DFT results

Within DFT (r2SCAN), Mo (bcc) sigma-5 (210)[001] symmetric tilt boundary containing Al (one solute atom per 0.89 nm²) (remark: not checked against measurements) is found to have a ΔE$_{seg}$,FS from substitutional bulk Mo, minimum-energy site on either fracture surface, negative if bound of -1.24 eV.